According to r2SCAN-D4/SMD//B3LYP-D4, the aqueous cleavage of the Si-H bond of Si(BH3⁻)(SiH3)(OH)-H (a cluster model of silicon with boron) by water (microsolvated by 3 additional waters, in pure water, direct adduct-free channel) (remark: this method missed its lab check) has a ΔG‡(25 °C, largest rise from reactants or any earlier minimum) of 126.0 kJ/mol and a log10(k_Eyring/s⁻¹) per bond at 25 °C in pure water of -9.3. At the LC-ωPBE-D3(BJ)/SMD//B3LYP-D4 level, H3PO4-promoted Si–N hydrolysis of the silicon nitride model cluster Si(NHSiH3)2(OH)-NHSiH3 in water (with 3 extra explicit water molecules and 1 M etchant, via an associative route) (remark: this method missed its lab check; ωB97M-V's Si-N barriers are far below those from measured etch rates) shows a ΔG‡(25 °C, largest rise from reactants or any earlier minimum) of 48.6 kJ/mol and a log10 of the Eyring rate constant per bond (s⁻¹) at 25 °C and 1 M etchant of 4.3. At the r2SCAN-D4/SMD//B3LYP-D4 level, the aqueous cleavage of the Ti-O bond of Ti(OH)3-OTi(OH)3 (a cluster model of TiO2) by NH3 (3 further explicit waters, etchant at 1 mol/L, a path on which the metal first binds the new group) (remark: this method missed its lab check; the metal has fewer neighbors than in many solids, so may react far more easily than its film; the metal may hold too few waters; ωB97M-V's barriers on metals are below measured ones; forms with a further bridge, which can be much lower, were left out) shows a ΔG‡(25 °C, largest rise from reactants or any earlier minimum) of 60.2 kJ/mol and a log10 of the Eyring rate constant per bond (s⁻¹) at 25 °C and 1 M etchant of 2.3. At the PBE0-D3(BJ)/SMD//B3LYP-D4 level, the aqueous reaction Si(OH)3-CH3 + H2O (Si–C cleavage, low-k organosilicate cluster model) (3 additional explicit water molecules, pure water, associative mechanism) (remark: this method missed its lab check) shows a ΔG‡(25 °C, largest rise from reactants or any earlier minimum) of 201.1 kJ/mol and a log10(k_Eyring/s⁻¹) per bond at 25 °C in pure water of -22.4.